Calculated properties

Compound; Symmetry; System; Method; Remark; Result; lab value
ordered CdSi0.5Ge0.5PAs; No. 1; -; DFT-HSE06; -; volume 23.2 Å³ per atom; -
CaCdPd; No. 62; -; DFT-PBEsol; -; density of states within about 0.4 eV of the Fermi level 0.418 states/eV per atom; -
1T-S2Ti; -; Pd_Ti center, 1/9 substitution; MS0; -; "calculated widest gap near the Fermi level 0.494 eV; calculated gap between filled and empty levels 0.494 eV"; undoped S2Ti (1T, P-3m1): band gap 0.17 eV
C6Si5Sn; No. 25; neutral V_Sn center, relative to the pure elements, supercell of 48 atoms; DFT-r2SCAN; doubtful: this method may have relaxed the cell to another structure than the given one; formation energy 4.36 eV; -
AcTlSe2; R-3m; (11-20) surface, 6.8 Å film; DFT-HSE06; -; calculated smallest direct gap 1.488 eV; -
ClLi6O5P; No. 216; neutral V_Li center, supercell size: 52 atoms; BEEF-vdW; -; "calculated widest gap near the Fermi level 5.683 eV; calculated gap between filled and empty levels 0.121 eV"; -
Mo4Cr3; I4/mmm; W substituting for Cr (8-fold site), 1 in 15; optB88-vdW; -; density of states within about 0.4 eV of the Fermi level 0.862 states/eV per atom; -
GeO8Zr3; No. 121; Fe_Ge center, 1/4 substitution; DFT-r2SCAN; -; calculated gap between filled and empty levels 1.085 eV; -